First-principles data

[r2SCAN+rVV10 shifted to the HSE06 gap] LiHgAsCl6 [C2, monoclinic]: refractive index at 589 nm (along b) = 2.00, refractive index at 589 nm (nearly perpendicular to the ab plane) = 2.12, refractive index at 589 nm (at 4° from a) = 2.19
[r2SCAN+rVV10 shifted to the HSE06 gap] Cs2Er2PaS6 [C2/m, monoclinic]: refractive index at 589 nm (perpendicular to the ab plane) = 2.08, refractive index at 589 nm (along a) = 2.44, refractive index at 589 nm (along b) = 2.45
[r2SCAN shifted to the HSE06 gap] LaAg5S4 [C2/m, monoclinic]: refractive index at 589 nm (at 27° from a) = 2.84, refractive index at 589 nm (at 53° from c) = 2.93, refractive index at 589 nm (along b) = 2.93
[r2SCAN+rVV10 shifted to the HSE06 gap] Rb3KNa2Bi2 [P3m1]: refractive index at 589 nm (across c) = 3.24, refractive index at 589 nm (along c) = 3.21
[r2SCAN+rVV10 shifted to the HSE06 gap] KAs4O6At [P6/mmm, hexagonal]: refractive index at 589 nm (across c) = 2.30, refractive index at 589 nm (along c) = 2.09
[r2SCAN+rVV10 shifted to the HSE06 gap] (H3O)2HfF6 [C2/c]: refractive index at 589 nm (at 24° from c) = 1.45, refractive index at 589 nm (along b) = 1.49, refractive index at 589 nm (at 43° from a) = 1.51
[r2SCAN shifted to the HSE06 gap] NaAgTc2O8 [P-3m1]: refractive index at 589 nm (across c) = 2.17, refractive index at 589 nm (along c) = 2.10
[r2SCAN+rVV10 shifted to the HSE06 gap] CsYCuCl5 [C2/c, monoclinic]: refractive index at 589 nm (at 29° from c) = 1.73, refractive index at 589 nm (at 49° from a) = 1.78, refractive index at 589 nm (along b) = 1.79
[r2SCAN+rVV10 shifted to the HSE06 gap] InSnBr3 [R-3, rhombohedral]: refractive index at 589 nm (across c) = 2.43, refractive index at 589 nm (along c) = 2.53
[r2SCAN+U+rVV10 shifted to the HSE06 gap] K2AgVCl6 [I4/m, tetragonal]: refractive index at 589 nm (across c) = 1.99, refractive index at 589 nm (along c) = 1.84
[r2SCAN+U shifted to the HSE06 gap] NiGeSbO6 [P-31c]: refractive index at 589 nm (across c) = 1.29, refractive index at 589 nm (along c) = 0.39
[r2SCAN shifted to the HSE06 gap] Cs2Pb2Si2O7 [P-3m1]: refractive index at 589 nm (across c) = 1.92, refractive index at 589 nm (along c) = 1.85
[r2SCAN+rVV10 shifted to the HSE06 gap] K4VS4 [P42/nmc]: refractive index at 589 nm (across c) = 2.03, refractive index at 589 nm (along c) = 2.11
[r2SCAN+U shifted to the HSE06 gap] MgMo2O2(PO4)2 [P1, triclinic]: refractive index at 589 nm (at 21° from a) = 2.15, refractive index at 589 nm (at 50° from b) = 2.28, refractive index at 589 nm (at 40° from b) = 1.92
[r2SCAN shifted to the HSE06 gap] FrNd(SO4)2 [P-3, trigonal]: refractive index at 589 nm (across c) = 1.57, refractive index at 589 nm (along c) = 1.58
[r2SCAN shifted to the HSE06 gap with spin–orbit coupling] Sn4GeTe4Se [R3m, rhombohedral]: refractive index at 589 nm (across c) = 4.98, refractive index at 589 nm (along c) = 5.58
[r2SCAN+rVV10 shifted to the HSE06 gap] SrSn2Se3 [P-3m1]: refractive index at 589 nm (across c) = 4.73, refractive index at 589 nm (along c) = 3.92
[r2SCAN+rVV10 shifted to the HSE06 gap] Ba2MgP2 [Ibam]: refractive index at 589 nm (along a) = 3.07, refractive index at 589 nm (along b) = 3.20, refractive index at 589 nm (along c) = 3.22
[r2SCAN+rVV10 shifted to the HSE06 gap] Ag2SnTe2Se [Cmc21]: refractive index at 589 nm (along a) = 3.17, refractive index at 589 nm (along b) = 2.94, refractive index at 589 nm (along c) = 3.55
[r2SCAN+rVV10 shifted to the HSE06 gap] KH2Br [Pmmn]: refractive index at 589 nm (along a) = 1.55, refractive index at 589 nm (along b) = 1.59, refractive index at 589 nm (along c) = 1.55
[r2SCAN+U shifted to the HSE06 gap] Li3VF6 [C2/c, monoclinic]: refractive index at 589 nm (at 28° from a) = 1.44, refractive index at 589 nm (along b) = 1.47, refractive index at 589 nm (at 34° from c) = 1.48
[r2SCAN shifted to the HSE06 gap] NaGaF4 [Pbcn, orthorhombic]: refractive index at 589 nm (along a) = 1.40, refractive index at 589 nm (along b) = 1.40, refractive index at 589 nm (along c) = 1.41
[r2SCAN shifted to the HSE06 gap with spin–orbit coupling] Ba5Bi2OTe [P4/mmm, tetragonal]: refractive index at 589 nm (across c) = 2.90, refractive index at 589 nm (along c) = 3.04
[r2SCAN shifted to the HSE06 gap] PbNiIO6 [P312]: refractive index at 589 nm (across c) = 2.67, refractive index at 589 nm (along c) = 2.48
[r2SCAN shifted to the HSE06 gap] LiNpSe2 [R-3m]: refractive index at 589 nm (across c) = 3.27, refractive index at 589 nm (along c) = 2.57
[r2SCAN+U+rVV10 shifted to the HSE06 gap] NaSrMnBr5 [C2/c, monoclinic]: refractive index at 589 nm (at 38° from c) = 1.74, refractive index at 589 nm (at 14° from a) = 1.74, refractive index at 589 nm (along b) = 1.75
[r2SCAN shifted to the HSE06 gap with spin–orbit coupling] Cs2Pb2Te2Se [C2/m, monoclinic]: refractive index at 589 nm (perpendicular to the bc plane) = 2.78, refractive index at 589 nm (along c) = 3.03, refractive index at 589 nm (along b) = 3.66
[r2SCAN+U shifted to the HSE06 gap] Mn2VO5 [C2/c, monoclinic]: refractive index at 589 nm (nearly perpendicular to the bc plane) = 2.52, refractive index at 589 nm (along b) = 2.80, refractive index at 589 nm (at 7° from c) = 3.64
[r2SCAN shifted to the HSE06 gap] RbTlMo2O8 [P-3m1, trigonal]: refractive index at 589 nm (across c) = 1.87, refractive index at 589 nm (along c) = 1.90
[r2SCAN+rVV10 shifted to the HSE06 gap] Rb2ReCl4F2 [C2/m]: refractive index at 589 nm (at 50° from a) = 1.67, refractive index at 589 nm (at 39° from c) = 1.84, refractive index at 589 nm (nearly perpendicular to the ac plane) = 1.86
[r2SCAN shifted to the HSE06 gap] RbB3N2H12 [P2_1/c, monoclinic]: refractive index at 589 nm (at 36° from a) = 1.55, refractive index at 589 nm (at 29° from c) = 1.57, refractive index at 589 nm (along b) = 1.57
[r2SCAN+rVV10 shifted to the HSE06 gap] Sr4SbAsI2 [P2/m]: refractive index at 589 nm (perpendicular to the ab plane) = 2.73, refractive index at 589 nm (along b) = 2.86, refractive index at 589 nm (along a) = 2.95